Calculated properties

1. Ir(acac)3* -> Ir(CH3C(O)CC(CH3)O)(acac)2* + H* on Ir(211), NH precoverage 5.5 per nm², 1.82 nm² cell, acac: acetylacetonate: rev-vdW-DF2 (remark: this method missed its lab check on clean surfaces' barriers; the layer rearranges into a higher form than its reference, and a lower one may exist; the search may have missed a lower arrangement of the layer) ETS − EIS, with the adsorbed reactant as initial state 0.88 eV, TS energy shift, covered minus clean surface, gas-referenced 2.15 eV
2. the reaction CHCC(O)CHCHCC* → CCCHCHCO* + CHC* on Rh(100): optB88-vdW//rev-vdW-DF2 (remark: the same calculation in rev-vdW-DF2 missed its lab check) ETS − EIS, with the adsorbed reactant as initial state 0.79 eV
3. reaction AlH3(N(CH3)3)* → AlH2(N(CH3)3)* + H* on Mo(110) precovered with 2.9 (CH3)3CN per nm², in-plane cell area 1.75 nm²: r²SCAN+rVV10//rev-vdW-DF2 (remark: the same calculation in rev-vdW-DF2 missed its lab check on clean surfaces' barriers; it may split as it lands) ETS − EIS, with the adsorbed reactant as initial state 0.20 eV
4. the reaction N2O* → N2* + O* on Ru(0001) precovered with 1.9 (MeCp) per nm², 1.59 nm² cell: optB88-vdW//rev-vdW-DF2 (remark: the same calculation in rev-vdW-DF2 missed its lab check on clean surfaces' barriers) ETS − EIS, with the adsorbed reactant as initial state 0.12 eV, Ea of the reverse step, with the products adsorbed apart as the reference 2.96 eV, apparent activation barrier, referenced to the gas-phase reactant -1.28 eV
5. reaction Cu(hfac)(cod)* → Cu(cod)* + hfac* on Al-terminated θ-CuAl2(001) precovered with 3.8 CH3 per nm², 1.83 nm² cell, cod: 1,5-cyclooctadiene, hfac: hexafluoroacetylacetonate: r²SCAN+rVV10//rev-vdW-DF2 (remark: the same calculation in rev-vdW-DF2 missed its lab check on clean surfaces' barriers; the surface itself rearranges; a bond is so stretched that an adsorbate may be little more than its pieces; an adsorbed state may be short-lived; it may split as it lands; the search may have missed a lower arrangement of the layer) ETS − EIS, with the adsorbed reactant as initial state 0.65 eV
6. fragmentation of adsorbed Al(CH2CHCH2)(C2H5) into Al(CH2CHCH2) and C2H5 adspecies on Al-terminated NiAl(100): RPBE//rev-vdW-DF2 (remark: the barrier may be far too high, as the path may not begin at the reactant's lowest pose) ETS − EIS, with the adsorbed reactant as initial state 1.26 eV